When TiPtCu4 (F-43m) is calculated with WC, the density of electronic states g(E) within roughly 0.2 eV on either side of the Fermi level is 0.413 states/eV per atom.
We ran DFT (r2SCAN) on La3Sb2Te (#164) and found that its density of electronic states g(E) within roughly 0.2 eV on either side of the Fermi level is 0.368 states/eV per atom, its Drude plasma energy ħω_p averaged over directions is 3.305 eV, its free-carrier plasma energy in the ab plane is 3.383 eV, its c-axis Drude plasma frequency is 3.143 eV, its ρ0λ averaged over transport directions is 28.75 10⁻¹⁶ Ω m² and its bulk resistivity × MFP, basal plane is 27.61 10⁻¹⁶ Ω m².
We ran DFT (LDA) on WNbSSe3 (#156) (+1.6% (0001) biaxial strain) and found that its density of electronic states g(E) within roughly 0.2 eV on either side of the Fermi level is 0.529 states/eV per atom.
When Ta2Si (I4/mcm) (+2.4% uniaxial strain along [100], other dimensions held) is calculated with OFR2, the density of electronic states g(E) within roughly 0.2 eV on either side of the Fermi level is 0.547 states/eV per atom, the strain energy is 9.292 meV atom⁻¹ and the uniaxial stress (+ tensile, − compressive) is 7.998 GPa.
When ZrMo2AlN4 (zirconium molybdenum aluminum nitride) (#156) (constrained to the WMo2AlN4 lattice) is calculated with DFT (r2SCAN), the density of electronic states g(E) within roughly 0.2 eV on either side of the Fermi level is 0.464 states/eV per atom.
We ran optB88-vdW on Zr6C2N (P-31m) and found that its density of electronic states g(E) within roughly 0.2 eV on either side of the Fermi level is 0.940 states/eV per atom.
When SrCdSi (strontium cadmium silicide) (#194) is calculated with BEEF-vdW, the density of electronic states g(E) within roughly 0.2 eV on either side of the Fermi level is 0.165 states/eV per atom.
We ran optB88-vdW+U on Ti2O (P42/mnm) (on the lattice of Zr2O) and found that its density of electronic states g(E) within roughly 0.2 eV on either side of the Fermi level is 0.944 states/eV per atom.